Computed values

When orthorhombic SrIr2Ga3 (space group Cmcm, #63) is calculated with DFT (r2SCAN), the bare plasma frequency ω_pl is 3.52 eV, the root mean square (RMS) electron velocity on the Fermi surface is 5.00 ×10⁵ m/s, the ρ_0 × λ is 21.5 ×10⁻¹⁶ Ω m², the smallest intraband plasma frequency is 3.36 eV, the Drude plasma energy (maximum over directions) is 3.67 eV and the resistivity scaling figure of merit ρλ for the best axis is 19.4 ×10⁻¹⁶ Ω m².

We ran DFT (r2SCAN) on orthorhombic La2Ir2Sn (space group Immm, #71) and found that its bare plasma frequency ω_pl is 3.41 eV, its root mean square (RMS) electron velocity on the Fermi surface is 3.90 ×10⁵ m/s, its ρ_0 × λ is 17.8 ×10⁻¹⁶ Ω m², its smallest intraband plasma frequency is 2.93 eV, its Drude plasma energy (maximum over directions) is 4.03 eV and its resistivity scaling figure of merit ρλ for the best axis is 12.8 ×10⁻¹⁶ Ω m².